When Nb2InYO8 in P2 is calculated with PBEsol (remark: doubtful: the cell and its end members may not have kept one structure), the energy relative to the composition-weighted average of InNbO4 and YNbO4 in their P2/c forms is 23.14 meV/atom.